Mo(110), with half a layer of O in threefold hollows (2×1), surface Mo atom (bonded to O and 10 Mo, and to C of the adsorbate; 1.0 Å below the adsorbate-free surface's top heavy atom; one of 2 alike) beside reacted W(CO)6 (split into C5O5W (on Mo and O) and CO (on Mo)), coverage 0.89 per nm² | PBEsol ΔSCF on r²SCAN+rVV10 geometries (remark: its lab check passed, but had no case like this; other products may be lower) | Mo 3d5/2 core-level binding energy relative to EF (calibrated against one experimental peak) 228.00 eV | Mo 3d5/2 BE shift from the substrate signal 0.11 eV